Sn2C (space group Fm-3m) by HSE → calculated band gap 0.0 eV